Compound, System, Functional, Remark, Result
a shorted capacitor of monoclinic (P21/c) HfO2 (001) between W(110) electrodes, "8 cation planes thick, clamped to the polar phase's lattice, twofold axis a along the polar phase's long axis, bcc W strained to fit the film, abrupt single-domain model", PBEsol on r2SCAN+rVV10 geometries, not checked against measurements, total energy of the capacitor minus that of its polar-film counterpart -12 meV per formula unit; part of the energy relative to the polar capacitor that comes from the two interfaces and the field 0.40 J/m²
m-phase (P21/c) ZrO2(001) capacitor with W(110) top and bottom electrodes shorted together, "8 cation planes thick, clamped to the polar phase's lattice, twofold axis a along the polar phase's long axis, bcc W strained to fit the film, abrupt single-domain model", RPBE on r2SCAN+rVV10 geometries, not checked against measurements, total energy of the capacitor minus that of its polar-film counterpart -48 meV per formula unit; part of the energy relative to the polar capacitor that comes from the two interfaces and the field 0.22 J/m²
shorted capacitor with tetragonal (P42/nmc) HfO2(100) meeting the terminal Si plane of CoSi2(001) at both interfaces, "8 cation planes thick, clamped to the polar phase's lattice, pseudocubic indices, fourfold axis in the plane along the polar phase's long axis, fluorite-type CoSi2 strained to fit the film, abrupt single-domain model", r2SCAN+rVV10, not checked against measurements; the electrode is strained by up to 5.6%; the film's middle turned polar, total energy of the capacitor minus that of its polar-film counterpart -4 meV per formula unit